cubic Y2O3, nearest-neighbor V_O–V_Y pair, charge 0, spin 1/2, on the Y site with 6 O at a mean 2.28 Å, about C1 symmetry, nucleus: Y with 6 O at 2.19 to 2.32 Å, 2.28 Å from the atom with the most spin
functional: HSE06
remark: this charge is never the stable one; the isotropic part lacks core polarization
principal ⁸⁹Y hyperfine value (smallest in size): 7.32 MHz
principal ⁸⁹Y hyperfine value (middle in size): 7.47 MHz
principal ⁸⁹Y hyperfine value (largest in size): 7.96 MHz

HfSiO4 [No. 141], nearest-neighbor P_Si–Y_Hf pair, charge +1, spin 1/2, about Cs symmetry, nucleus: Y with 8 O at 2.19 to 2.48 Å, part of the defect, 2.48 Å from the atom with the most spin
functional: HSE06
remark: the isotropic part lacks core polarization
principal ⁸⁹Y hyperfine value (smallest in size): 2.47 MHz
principal ⁸⁹Y hyperfine value (middle in size): 2.51 MHz
principal ⁸⁹Y hyperfine value (largest in size): 2.62 MHz